With HSE06, we obtain for an Ag_Li center (site 1 of 2) in Li2ZnSnSe4 (space group Pc) (1 out of 8) an a-axis lattice constant of 6.766 Å, a lattice parameter b of 7.092 Å, a unit cell dimension c of 10.79 Å, a mean dopant–neighbour distance over the 4 closest atoms of 2.666 Å and a volumetric strain based on volume per atom of 0.898 %.
Calculations on Cs5Br3I2 (space group C2/m) with r2SCAN yield an a-axis lattice constant of 18.97 Å, a lattice parameter b of 5.171 Å and a unit cell dimension c of 13.56 Å.
With r2SCAN, we obtain for a Zn_Ga center (site 3 of 5) in InGa5As4Sb2 (space group Pmm2) (1 out of 10) an a-axis lattice constant of 4.149 Å, a lattice parameter b of 4.123 Å, a unit cell dimension c of 17.91 Å, a mean dopant–neighbour distance over the 4 closest atoms of 2.537 Å and a volumetric strain based on volume per atom of -0.485 %.
Calculations on an I_Te center in NaGaTe2 (space group I-42d) (1 out of 16) with r2SCAN yield an a-axis lattice constant of 7.095 Å, a unit cell dimension c of 10.96 Å, a mean dopant–neighbour distance over the 2 closest atoms of 2.863 Å and a volumetric strain based on volume per atom of 2.145 %.
Calculations on a Nb_Sc center in ScRuNiZn (space group F-43m) (1 out of 8) with r2SCAN yield an a-axis lattice constant of 6.083 Å, a mean dopant–neighbour distance over the 8 closest atoms of 2.589 Å and a volumetric strain based on volume per atom of -0.235 %.
Calculations on UPTe (space group I4/mmm) with PBEsol yield an a-axis lattice constant of 4.013 Å and a unit cell dimension c of 16.50 Å. Experimentally, it has a = 4.1, c = 17.026 Å (UGeTe type).
Calculations on a Cl_S center (site 7 of 8) in MgZn3S4 (space group P3m1) (1 out of 24) with r2SCAN yield an a-axis lattice constant of 3.859 Å, a unit cell dimension c of 25.43 Å, a mean dopant–neighbour distance over the 4 closest atoms of 2.584 Å and a volumetric strain based on volume per atom of 0.947 %.
With r2SCAN, we obtain for MgAu5Bi (space group P4/mmm) an a-axis lattice constant of 4.059 Å and a unit cell dimension c of 8.622 Å.
Calculations on Pt2Ge (space group I4/mmm) with r2SCAN yield an a-axis lattice constant of 3.970 Å and a unit cell dimension c of 6.323 Å.
Calculations on a Ru_Sr center in cubic strontium ferrate(IV) (1 out of 8) with r2SCAN yield an a-axis lattice constant of 3.852 Å and a volumetric strain based on volume per atom of 1.902 %.
Calculations on a Ge_C center (site 3 of 7) in Ti3Si4C7 (space group R3m) (doped with 14.3% germanium) with r2SCAN yield an a-axis lattice constant of 3.203 Å, a unit cell dimension c of 59.59 Å, a mean dopant–neighbour distance over the 4 closest atoms of 2.482 Å and a volumetric strain based on volume per atom of 9.691 %.
Calculations on Ni6GaAl5 (space group Cmmm) with r2SCAN yield an a-axis lattice constant of 4.059 Å, a lattice parameter b of 12.19 Å, a unit cell dimension c of 5.703 Å, a ρ of 6.552 g/cm^3, an average nearest-neighbor distance of 2.476 Å and a minimum interatomic distance of 2.474 Å.